[LAK] Na2Mg2SbP (P4/nmm), 2 + 2 superlattice: calculated band gap = 1.55 eV
[optB86b-vdW] tetragonal PdO (P42/mmc), +2% uniaxial strain along [001]: calculated band gap = 0.00 eV [lab value: unstrained PdO (P42/mmc): optical gap 0.6 eV (298 K, diffuse reflectance)]